r2SCAN ΔSCF on r2SCAN+rVV10 geometries gives a surface Zn atom (bonded to 4 O; 1.3 Å below the adsorbate-free surface's top heavy atom; one of 2 alike) beside reacted HCl (split into Cl (on Zn) and H (on O)) on hydroxylated wurtzite ZnO(0001) (5.6 bridging OH/nm²) (coverage 0.92 per nm²) (remark: its lab check passed, but had no case like this; the slab has an unscreened polarization field; the slab's own field lowers the top's lines by roughly 0.2 eV against the substrate's; other products may be lower) a core-level Zn 2p3/2 binding-energy shift (relative to the substrate's own line) of 0.50 eV and an initial-state part of the Zn 2p3/2 shift (relative to the substrate's own line) of 0.31 eV.

HSE06 ΔSCF on r2SCAN+rVV10 geometries gives a Zn atom (in C2H5Zn; bonded to C, and to Si of the surface) of the adsorbed product of the step Si-H* + ZnEt2 → Si-ZnEt* + C2H6 on Si0.5Ge0.5(100)-(2×1), with one H on each dimer atom (coverage 0.82 per nm²) (remark: not checked against measurements; one random arrangement of the alloy; the product may have lower forms) a core-level Zn 2p3/2 binding-energy shift (relative to Zn bonded to 2 C in gaseous ZnEt2) of -1.30 eV.